Co_Hf in monoclinic hafnium dioxide in P2₁/c (charge +2, spin 3/2, about C1 symmetry, nucleus: Hf with 7 O at 2.02 to 2.30 Å, 3.85 Å from the atom with the most spin) was studied in PBEsol on HSE06 geometries (remark: a lower, rearranged state exists; the ground state is unsure; another electronic state than HSE06's), where its net unpaired spin inside the atomic Voronoi polyhedron equals -0.013 electrons.
The vacancy-mediated Au self-diffusion jump in gold in Fm3̄m (migration path of 2.92 Å, initial-to-final site vector (0, 0.5, 0.5) in crystal coordinates) was studied in PBEsol (remark: not checked against measurements), where its energy barrier E_b equals 0.67 eV.
Within HSE06-D3(BJ)//r2SCAN+rVV10, the etch step (*N)2(*NH)Ge(NH2) + HF(g) → (*N)2(*NH)GeF + NH3(g) (HF replacing NH2; Ge in place of the reacting Si atom) on β-Si₃N₄(0001) surface with 6.0 NH₂ groups and 6.0 NH groups per nm² (computational cell spanning 1.50 nm² in the surface plane) (remark: r2SCAN+rVV10 missed its lab check on barriers; a higher saddle may lie on the way; the saddle covers only a later part of the step; the saddle covers only part of the step) is found to have an E_a,rev (from adsorbed products) of 1.21 eV.
Within LAK on r2SCAN geometries, an In atom (bonded to 5 O at 2.07 to 2.37 Å) in amorphous InGaZnO4 (defect-free, quenched sample 3) (remark: such values missed their lab check, which had only other elements; a learned potential made the glass) is found to have an indium-115 quadrupolar coupling C_Q of 156 MHz.
Within PBEsol (partly with r2SCAN force constants) + T-matrix and Boltzmann transport, Ge_As in cubic boron monoarsenide (charge state -1, free-carrier scattering neglected, defect concentration 1 × 10²⁰ cm⁻³) (remark: the same calculation in r2SCAN missed its lab check on dopants that give free carriers; the change in the bonds probably reaches beyond the atoms calculated) is found to have a κ_lat at 300 K with the defects modeled as pure mass disorder of 1210 W m-1 K-1 and a κ_L (300 K, defect IFC perturbation only) of 694 W m-1 K-1.
Br-adsorbed Cu(100) (θ = 3.9 Br/nm², initially adsorbate-free surface) (simulation cell with a 1.01 nm² cross-section parallel to the surface) was studied in RPBE//r2SCAN+rVV10 (remark: r2SCAN+rVV10 missed its lab check on level shifts), where its work function equals 4.54 eV and its Δφ vs. the unmodified surface equals 0.20 eV.
Within HSE06 on r2SCAN+rVV10 geometries, the (112̄0)-plane 180° domain wall of wz-Al₀.₆₆₇Sc₀.₃₃₃N (armchair 180° wall, one random site decoration, 240 sites) (remark: not checked against measurements) is found to have a wall energy of 213 mJ/m² and a mean domain-wall motion barrier (rigid planar wall, one step) of 156 mJ/m².
the gas-phase oxidative addition Rh(EtCp)(CO) + Si2H6 → Rh(EtCp)(SiH3)2(CO) was studied in PW6B95-D3(BJ)//ωB97X-D3(BJ) (remark: the same calculation in ωB97M-V missed its lab check on transition metals' reaction enthalpies), where its ΔH of reaction at 298 K equals -252.7 kJ/mol.